First-principles data

crystal & space group & theory & result \\
\hline
C$_{9}$H$_{18}$Cl$_{2}$N$_{6}$OS & P$\bar{1}$, No. 2 & r2SCAN+rVV10 & mean Bader basin volume (C) 8.4 Å³; mean Bader basin volume (H) 4.4 Å³; mean Bader basin volume (O) 19.4 Å³; mean Bader basin volume (N) 14.4 Å³; mean Bader basin volume (S) 26.2 Å³; mean Bader basin volume (Cl) 34.5 Å³ \\
mawsonite (Cu$_{6}$Fe$_{2}$SnS$_{8}$) & - & r2SCAN & mean Bader basin volume (Cu) 13.4 Å³; mean Bader basin volume (Fe) 11.1 Å³; mean Bader basin volume (Sn) 18.1 Å³; mean Bader basin volume (S) 23.0 Å³ \\
rubidium lithium silver bromide RbLiAgBr$_{3}$ & P2$_{1}$/m, No. 11 & r2SCAN+rVV10 & mean Bader basin volume (Rb) 27.8 Å³; mean Bader basin volume (Li) 3.8 Å³; mean Bader basin volume (Ag) 20.6 Å³; mean Bader basin volume (Br) 38.2 Å³ \\
Sc6PdIn2 & P-62m & r2SCAN & mean Bader basin volume (Sc) 14.7 Å³; mean Bader basin volume (Pd) 37.2 Å³; mean Bader basin volume (In) 39.9 Å³ \\
NbNiP2 & Pnma & r2SCAN & mean Bader basin volume (Nb) 12.5 Å³; mean Bader basin volume (Ni) 10.6 Å³; mean Bader basin volume (P) 15.9 Å³ \\
CaZrNi$_{2}$ intermetallic & P4/mmm, No. 123 & r2SCAN & mean Bader basin volume (Ca) 14.5 Å³; mean Bader basin volume (Zr) 14.3 Å³; mean Bader basin volume (Ni) 22.2 Å³ \\
praseodymium nickel antimonide PrNiSb$_{2}$ & P4/nmm, No. 129 & r2SCAN & mean Bader basin volume (Pr) 21.3 Å³; mean Bader basin volume (Ni) 14.6 Å³; mean Bader basin volume (Sb) 30.0 Å³ \\
Ba$_{6}$SbAs$_{2}$I$_{3}$ & C2/m, No. 12 & r2SCAN+rVV10 & mean Bader basin volume (Ba) 30.9 Å³; mean Bader basin volume (Sb) 58.2 Å³; mean Bader basin volume (As) 48.8 Å³; mean Bader basin volume (I) 56.6 Å³ \\